Calculations on an O atom (bonded to 1 In, 1 Ga and 2 Zn; 2.85 Å from the defect) at interstitial H (charge -1; as H on metal; nearest metals Zn at 1.8 Å, In at 1.8 Å, Zn at 3.0 Å, Ga at 3.0 Å and In at 3.0 Å) in a-InGaZnO (In:Ga:Zn = 2:1:2) with r²SCAN (remark: such values missed their lab check; a learned potential made the glass; usually not the lowest form at this charge; includes a lasting rearrangement of the glass) yield a C_Q(¹⁷O) of -1.42 MHz and a η (EFG) of 0.39.

Calculations on H2 adsorbed on amorphous SiO2 (4.1 OH per nm²) that has undergone O-H* + WF6 → O-WF5* + HF (1.45 nm² cell) with r2SCAN+rVV10 (remark: one patch of a glass that a learned potential made; the reference surface relaxed to a lower form; the slab has a lower form) yield a μ_cell(after adsorption) − μ_cell(before adsorption), positive for the positive end outward of -0.02 e Å, a zero-point energy (ZPE) contribution to the adsorption energy of 0.05 eV and a harmonic adsorption entropy at 250 °C and 1 bar of -68 J/(mol K).

Calculations on an O atom (bonded to 2 In and 1 Ga; 2.85 Å from the defect) at an O vacancy holding one H (charge +1; as H on metal; the missing O was bonded to 1 In and 2 Ga; nearest metals Ga at 1.8 Å, In at 2.3 Å, Ga at 2.7 Å, In at 3.6 Å and In at 3.6 Å) in a-InGaZnO (In:Ga:Zn = 4:1:1) with LAK on r2SCAN geometries (remark: such values missed their lab check; a learned potential made the glass) yield a C_Q(¹⁷O) of 3.23 MHz.

With DD-PBE0 on HSE06 geometries, we obtain for a Mn_Si center in Si (charge -2, spin 5/2, about Td symmetry, nucleus: Si with 4 Si at 2.33 to 2.36 Å, 3.87 Å from the atom with the most spin, mean of 12 alike) a spin density integrated over the atom's Voronoi cell of 0.020 electrons.

Calculations on the bcc Mo(110)/N-terminated NaCl-type TiN(111) (7 atomic layers)/bcc Mo(110) stack (listed from the bottom up, matched at 10:9:10 surface cells, strained by up to 0.9%, close-packed rows parallel) with r2SCAN + Landauer transport (remark: this method missed its lab check on sharp joins of pure metals; an idealized interface) yield a specific resistance of 2.40 fΩ m², a mean electron reflection probability of 73.3 % and a conductance per area from the Landauer formula of 0.3058 ×10¹⁵ S/m².

With ωB97M-V//ωB97X-D3(BJ), we obtain for H⁻ formation from gaseous SiHFClBr by electron-induced ion-pair dissociation, leaving SiFClBr⁺ (remark: not checked against measurements) a thermochemical reaction threshold ΔE(0 K) of 11.14 eV.

Calculations on the reaction Ti(N(CH3)2)(NH3)(Cp)* → Ti(HN(CH3)2)(NH2)(Cp)* on N/Ti-terminated TiN(100) with optB88-vdW//rev-vdW-DF2 (remark: this method puts whole depositions too far uphill) yield a reaction energy with each species adsorbed separately of -0.01 eV.

Calculations on a surface O atom (bonded to 2 Hf, and to Mo of the adsorbate; 0.2 Å above the adsorbate-free surface's top heavy atom) beside intact adsorbed MoO2Cl2 on clean m-HfO2(-111) (coverage 0.76 per nm²) with r2SCAN+rVV10 yield a minimum O–Hf bond length of 2.20 Å, a largest bond length d(O–Hf) of 2.39 Å and a surface–adsorbate O–Mo bond length of 1.86 Å.

With r2SCAN ΔSCF, we obtain for the O atom (of those within 4 Å) whose 1s level changes most at an O vacancy (charge +2) in a-In-Zn-O (cation ratio In:Zn = 2:1) (remark: not checked against measurements; a learned potential made the glass; without the cell's charged background, about 0.2 eV higher per unit of positive charge; some sites include a lasting rearrangement of the glass) an O 1s core-level shift (CLS) averaged over 8 sites and referenced to the mean O binding energy in the defect-free film of 0.39 eV, an O 1s BE shift vs. the defect-free film's O mean (lowest of 8 sites) of 0.04 eV, a shift in O 1s core-electron binding energy (ΔCEBE) from the O average of the film without defects, maximum of 8 sites of 1.03 eV, an O 1s XPS binding energy shift from the oxygen average of the defect-free film, mean of the 3 sites coordinated to 3 In and 1 Zn of 0.31 eV and an average O 1s chemical shift for oxygen bonded to 4 In (3 sites, relative to the mean oxygen binding energy in the defect-free film) of 0.61 eV.

With binary-encounter-Bethe (BEB) theory on Hartree-Fock orbitals with an ωB97M-V threshold, we obtain for gaseous InMe(OEt) (name: ethoxo(methyl)indium) (remark: not checked against measurements) a peak total electron-impact ionisation cross-section of 14.1 Å² and an incident electron energy at maximum ionization cross section of 78 eV.

With r²SCAN, we obtain for the polar Pca2₁ phase of HfO2 with 3.12 cat.% Sc and F on 1.56% of anion sites (stress-free, one quasi-random Hf31ScO63F cell, lowest unconstrained path found for polarization reversal in 32 formula units) (remark: not checked against measurements) a ΔEsw (switching barrier) of 63.3 meV per formula unit.

With r²SCAN, we obtain for polar o-ZrO2 with 12.5% of the cations replaced by Ce (stress-free, one quasi-random Zr28Ce4O64 cell) a mean static relative permittivity at constant strain of 28.8, a static dielectric constant along the long a axis at fixed strain of 23.9, a static relative permittivity εr along the b axis at constant strain of 30.1 and an εc at fixed strain (static, polar axis) of 32.4.